Calculated properties

## rock-salt magnesium oxide, Zr atom occupying a Mg lattice site (Zr_Mg)
DFT (r2SCAN) results
shortest Zr–O bond length, q = +1: 2.13 angstrom
off-center displacement of Zr (charge state +1): 0.00 angstrom
shortest Zr–O bond length, q = 0: 2.23 angstrom
off-center displacement of Zr (charge state 0): 0.00 angstrom